compound & space group & theory & remark & result \\
\hline
V$_2$Be$_3$Si & Cmcm & r²SCAN & - & calculated density 4.28 g cm⁻³; energy above the convex hull of competing phases -107 meV atom⁻¹; E$_{coh}$ 4.69 eV per atom; DOS at the Fermi level 0.15 per eV per atom \\
rhodonite (CaMn$_4$Si$_5$O$_{15}$) & - & r²SCAN+U & the magnetic order is undecided & net magnetization 0.00 μ_B/atom \\
NaLuHgF$_6$ & P$\bar{3}$ & PBE0 & - & V/N 12.2 Å3/atom \\
SrS2O6 & P21/c & r²SCAN & - & net magnetization 0.00 μ_B/atom \\
KBaRuO$_4$ & P4/nmm & r²SCAN+rVV10 & - & max. atomic moment 1.26 Bohr magnetons; net magnetization 0.00 T; energy change from FM to the most stable non-FM ordering -84 meV per magnetic atom \\
VMnFeAl & F-43m & r²SCAN & - & K$_0$ 116 GPa \\
CsHg$_2$Br$_5$ & P2$_1$/m & r²SCAN+rVV10 & - & G-modulus 6 GPa; Young's modulus (Y) 17 GPa \\
GdOs$_2$Si$_2$B & P4/mmm & GGA-PBE & - & V/N 15.2 Å3/atom \\